Relaxed structures from a DFT study of an O vacancy near the interface of SiO2 on Si(001) (model 3)

They can include metastable forms and reference structures, such as a clean host or a free molecule. Learned potentials proposed many of the starting structures, and made any amorphous part.

A periodic cell (H12O137Si266), relaxed in HSE06:
415
Lattice="10.8886 10.8886 0 -10.8886 10.8886 0 0.5359 0.1607 30.0152" pbc="T T T"
O -8.078 8.191 0.154
O 2.815 8.194 0.172
O -2.574 2.711 0.276
O -2.579 13.597 0.269
Si 1.661 7.104 0.625
Si -6.954 9.309 0.625
Si 3.933 9.317 0.64
Si 4.395 15.018 0.635
Si 1.65 17.994 0.605
Si -9.597 12.158 0.719
Si 1.286 12.18 0.722
Si -6.479 15.003 0.661
Si -3.424 7.379 0.796
Si -1.737 9.112 0.754
Si -3.644 12.449 0.784
Si 7.243 12.458 0.791
Si -1.47 14.675 0.84
Si -3.431 18.27 0.802
Si -1.742 19.998 0.764
Si -1.459 3.776 0.861
Si 2.829 5.421 1.87
Si 2.818 16.313 1.859
Si -2.566 5.519 2.001
Si -5.309 8.209 1.952
Si 0.091 8.212 1.985
Si 5.577 8.213 1.962
Si -8.058 10.909 1.98
Si 2.821 10.92 1.982
Si -2.572 16.406 2
Si 0.09 19.097 1.983
Si -2.585 10.847 2.109
Si 8.3 10.85 2.112
Si -5.217 13.647 2.075
Si 5.665 13.668 2.061
Si 0.055 2.611 2.18
Si 0.047 13.521 2.173
Si 1.495 4.083 3.326
Si -6.666 6.766 3.27
Si 4.225 6.768 3.28
Si -6.663 12.264 3.34
Si 4.223 12.277 3.331
Si 1.491 14.981 3.326
Si -3.915 4.163 3.412
Si -1.168 6.791 3.391
Si -9.43 9.563 3.358
Si -4.045 9.566 3.414
Si 1.456 9.568 3.36
Si 6.843 9.569 3.42
Si -3.914 15.047 3.416
Si -1.17 17.677 3.39
Si -1.251 12.165 3.518
Si 9.637 12.157 3.526
Si -8.033 8.151 4.648
Si 0.17 5.429 4.743
Si -5.334 5.472 4.733
Si -2.608 8.167 4.698
Si 2.853 8.155 4.65
Si -8.031 13.622 4.702
Si 2.855 13.628 4.699
Si 0.168 16.32 4.747
Si -5.332 16.358 4.737
Si -2.607 19.055 4.698
Si -2.596 2.738 4.764
Si -5.354 10.925 4.774
Si 0.144 10.852 4.821
Si 5.531 10.935 4.77
Si -2.595 13.625 4.767
Si 0.147 21.733 4.823
Si -1.204 4.073 6.1
Si -3.957 6.822 6.086
Si 1.524 6.809 6.071
Si -6.709 9.514 6.069
Si -1.256 9.496 6.112
Si 4.178 9.52 6.066
Si -9.384 12.26 6.096
Si -3.97 12.277 6.114
Si 1.505 12.264 6.095
Si 6.917 12.28 6.113
Si -6.678 14.979 6.082
Si -1.203 14.961 6.102
Si 4.21 14.982 6.08
Si -3.956 17.71 6.087
Si 1.525 17.698 6.073
Si -1.255 20.381 6.115
Si -2.587 5.438 7.429
Si 0.132 8.141 7.436
Si -5.326 8.181 7.443
Si 5.561 8.185 7.439
Si -8.047 10.88 7.444
Si 2.841 10.883 7.444
Si -2.587 16.327 7.43
Si 0.134 19.028 7.438
Si 0.14 2.713 7.468
Si 2.864 5.453 7.454
Si -2.601 10.894 7.457
Si 8.287 10.896 7.454
Si -5.323 13.632 7.457
Si 0.142 13.602 7.47
Si 5.565 13.635 7.457
Si 2.865 16.342 7.455
Si 1.507 4.077 8.807
Si -1.219 6.779 8.791
Si 4.223 6.816 8.821
Si -3.974 9.544 8.811
Si 1.474 9.518 8.795
Si 6.913 9.546 8.808
Si -1.234 12.243 8.829
Si 9.653 12.245 8.828
Si -6.685 12.255 8.781
Si 4.204 12.257 8.782
Si -3.941 14.977 8.808
Si 1.509 14.965 8.809
Si 6.948 14.978 8.808
Si -1.218 17.667 8.792
Si 4.225 17.702 8.825
Si 1.475 20.406 8.797
Si -2.598 8.144 10.119
Si -2.598 19.035 10.115
Si 0.139 5.421 10.156
Si 2.84 8.179 10.172
Si -5.341 10.925 10.156
Si 0.131 10.867 10.174
Si 5.548 10.926 10.156
Si -8.014 13.608 10.165
Si -2.598 13.614 10.19
Si 2.876 13.607 10.167
Si 8.289 13.614 10.191
Si -5.289 16.338 10.169
Si 0.14 16.309 10.157
Si 5.6 16.335 10.175
Si 2.842 19.067 10.173
Si 0.13 21.757 10.172
Si -1.212 4.082 11.538
Si -3.925 6.806 11.528
Si 1.504 6.766 11.516
Si -1.258 9.484 11.488
Si 9.627 9.488 11.484
Si -6.698 9.58 11.516
Si 4.19 9.58 11.516
Si -9.368 12.231 11.505
Si 1.522 12.23 11.507
Si -4.009 12.28 11.543
Si 6.878 12.28 11.544
Si -6.639 14.969 11.526
Si -1.211 14.969 11.537
Si 4.25 14.964 11.533
Si -3.924 17.695 11.523
Si 1.505 17.654 11.514
Si 0.174 2.697 12.844
Si 0.078 8.081 12.834
Si -5.314 8.209 12.81
Si 5.578 8.21 12.806
Si -2.672 10.829 12.8
Si 8.217 10.833 12.802
Si 0.174 13.584 12.844
Si 0.078 18.975 12.823
Si -2.568 5.443 12.913
Si 2.914 5.44 12.884
Si -8.036 10.916 12.94
Si 2.851 10.913 12.943
Si -2.566 16.334 12.908
Si 2.911 16.326 12.885
Si 5.559 13.647 12.99
Si -5.325 13.657 12.981
Si -1.278 12.185 14.047
Si 1.445 9.426 14.131
Si 9.609 12.191 14.051
Si 1.438 20.321 14.124
Si 1.569 4.036 14.209
Si 4.285 6.877 14.197
Si -4.002 9.511 14.242
Si 6.883 9.514 14.241
Si 1.565 14.925 14.212
Si 4.276 17.767 14.199
Si -1.225 6.776 14.32
Si -3.917 15.041 14.33
Si 6.968 15.036 14.333
Si -1.222 17.674 14.308
Si -6.685 12.288 14.37
Si 4.197 12.278 14.384
Si -0.001 10.741 15.379
Si 10.889 10.75 15.381
Si 2.829 8.159 15.525
Si 8.382 13.546 15.506
Si -2.498 13.55 15.497
Si 2.816 19.055 15.521
Si 0.219 5.366 15.566
Si -5.13 5.743 15.647
Si 5.773 5.753 15.649
Si -2.637 8.172 15.633
Si 8.263 8.184 15.62
Si 0.219 16.269 15.56
Si 3.051 2.966 15.748
Si -5.3 10.892 15.663
Si 5.575 10.87 15.679
Si 3.035 13.846 15.756
O 1.062 0.875 16.109
O 1.05 11.771 16.097
Si -0.782 3.631 16.76
Si -0.784 14.539 16.753
Si 4.23 4.619 16.867
Si 1.793 6.535 16.866
Si -6.871 9.62 16.882
Si 4.017 9.59 16.925
Si -1.491 9.737 16.887
Si 9.397 9.751 16.883
Si -3.608 12.034 16.893
Si 7.263 12.027 16.895
Si 4.206 15.507 16.865
Si 1.777 17.44 16.878
Si 0.83 2.008 17.242
O 2.341 2.608 17.235
Si 6.93 7.128 17.241
Si 0.808 12.9 17.232
O 2.324 13.489 17.245
Si -3.981 7.105 17.251
O 3.019 5.593 17.413
O -2.538 10.897 17.407
O 8.349 10.905 17.41
O 3 16.489 17.41
H 3.098 10.532 17.621
H -7.778 10.553 17.603
H -1.21 4.03 18.113
O -5.862 14.893 18.147
H -1.21 14.948 18.103
O 4.997 14.893 18.147
O 1.052 7.171 18.165
O -0.905 8.963 18.209
O -4.108 12.905 18.177
O 6.738 12.887 18.176
O 1.035 18.067 18.182
O -0.906 19.873 18.207
Si -5.511 8.513 18.382
Si 5.419 8.513 18.424
O 0.287 12.121 18.548
O 0.348 1.24 18.579
O -3.366 4.431 18.939
O -1.346 6.414 18.947
Si -0.281 7.645 18.927
Si -4.559 14.289 18.876
Si 6.283 14.264 18.882
O -3.333 15.357 18.932
O -1.354 17.356 19.036
Si -0.279 18.577 18.956
Si -2.92 5.994 19.131
Si -2.932 16.93 19.148
O -4.894 9.784 19.241
O 6.001 9.818 19.256
O -6.128 7.498 19.525
O 4.939 7.462 19.598
Si 0.008 12.098 20.133
Si 0.09 1.285 20.168
O 0.176 8.09 20.413
O -5.007 13.95 20.373
O 5.8 13.91 20.365
O 0.2 19.072 20.419
O -1.58 12.02 20.492
O 9.398 12.139 20.55
O 0.72 2.667 20.681
O -3.183 6.314 20.715
Si -5.242 10.365 20.717
O 0.683 10.739 20.714
O -6.224 11.643 20.735
O 0.636 13.45 20.716
O -3.292 17.257 20.715
Si 5.735 10.363 20.763
O -10.137 10.823 20.794
O 4.659 11.565 20.861
O 3.23 13.739 21.037
O -7.59 13.847 20.975
Si -6.338 7.644 21.13
Si 4.886 7.541 21.238
Si -6.151 13.188 21.209
O 7.105 10.982 21.314
Si 4.701 13.139 21.254
Si 0.041 9.396 21.354
O -3.86 10.845 21.379
O 1.61 15.798 21.389
Si 0.082 20.358 21.39
O 1.725 5.001 21.455
O -5.994 9.179 21.531
O 3.03 18.114 21.472
Si 1.855 3.373 21.574
O 3.332 7.21 21.591
O 5.216 9.096 21.638
O -1.544 9.645 21.585
O 9.389 9.748 21.61
Si -2.296 11.075 21.607
Si 8.651 11.184 21.632
Si 1.772 14.181 21.586
O -5.37 6.682 21.983
Si -4.146 17.144 22.113
Si -3.878 6.104 22.167
Si 2.315 16.928 22.305
Si 2.497 6.081 22.377
O -3.928 4.546 22.622
O -4.227 15.58 22.591
O 0.777 9.139 22.757
O -5.692 13.352 22.752
O 5.209 13.382 22.772
O 0.779 20.039 22.805
O 1.604 2.827 23.067
O -2.1 11.746 23.053
O 8.777 11.83 23.097
O 1.507 13.7 23.1
O 3.456 16.122 23.118
O 3.62 5.231 23.18
O -3.148 6.943 23.346
O 1.3 17.548 23.388
O -3.418 17.902 23.376
O 1.503 6.739 23.455
Si -4.745 14.386 23.565
Si 6.192 14.375 23.588
H 2.001 3.254 23.829
H 1.953 14.129 23.834
Si 0.708 8.055 23.946
Si 0.572 18.886 23.918
O -0.987 18.553 24.065
O -0.808 7.645 24.237
O -3.591 13.507 24.272
O 7.217 13.459 24.43
Si -2.785 12.115 24.455
Si 8.085 12.101 24.521
Si 3.916 16.004 24.648
Si -2.413 18.111 24.637
Si 3.958 5.058 24.74
Si -2.282 7.226 24.683
O 5.32 15.222 24.656
O -5.583 15.071 24.771
O 7.156 10.827 24.941
O -3.742 10.877 24.93
O 2.699 4.231 25.339
O 1.345 8.674 25.275
O 2.735 15.124 25.334
O 4.076 17.467 25.294
O 1.165 19.373 25.328
O 4.141 6.51 25.401
O -1.576 12.356 25.498
O -2.235 16.73 25.49
O -2.19 5.852 25.55
O -2.894 8.441 25.58
O 7.963 8.402 25.635
O 9.293 12.334 25.566
O -5.427 8.83 25.724
H -8.233 10.507 25.662
O 5.441 8.817 25.772
Si -3.997 9.593 25.898
Si 6.878 9.57 25.935
H 2.865 10.598 25.893
O 0.74 2.69 26.196
O 0.754 13.593 26.17
Si -6.353 7.671 26.396
Si 2.147 9.444 26.444
Si 2.036 20.265 26.364
Si 4.556 7.647 26.477
Si 2.013 3.571 26.646
Si -0.744 13.14 26.628
Si 2.03 14.466 26.628
Si -0.753 2.245 26.677
O -1.547 14.52 26.949
O -1.546 3.629 27.003
Si -1.934 5.209 27.012
O -7.679 8.406 26.968
O 3.225 8.369 27.048
Si -1.936 16.1 26.955
O -7.764 13.527 27.349
O 3.122 13.515 27.338
O -3.963 10.197 27.411
O 6.929 10.192 27.437
O 5.296 15.043 27.427
O -5.529 6.839 27.529
O -5.594 15.06 27.468
O 1.068 20.85 27.526
O 1.609 4.777 27.625
O 5.397 6.853 27.622
O 1.099 9.973 27.561
O 1.623 15.663 27.619
O -0.701 16.925 27.639
O -0.716 6.037 27.718
O -3.304 5.389 27.843
O -0.557 12.078 27.848
O -5.52 12.347 27.773
O 5.369 12.338 27.765
O -3.28 16.273 27.831
O 10.338 12.081 27.9
Si -6.32 13.723 28.042
Si 4.569 13.716 28.022
Si -4.853 16.344 28.147
Si 6 16.349 28.103
Si -4.736 11.119 28.497
Si 6.15 11.122 28.51
Si 0.553 16.43 28.549
Si 0.562 5.534 28.586
Si 0.126 10.784 28.567
Si 11.019 10.762 28.573
O 9.924 9.739 29.202
O -0.964 9.753 29.194
O 1.374 6.722 29.319
O -5.781 10.18 29.306
O 5.102 10.189 29.319
O 1.356 17.618 29.297
H -3.171 7.285 29.383
H -3.173 18.181 29.386
O -3.678 11.806 29.498
O 7.206 11.818 29.505
O -0.001 4.465 29.644
O -6.49 14.021 29.625
O 4.406 14.022 29.604
O -0.039 15.375 29.608
O 5.742 16.265 29.707
H 2.372 2.371 29.756
H 2.386 13.277 29.766
O -5.083 16.229 29.753
O -9.912 11.217 29.868
O 0.94 11.267 29.871
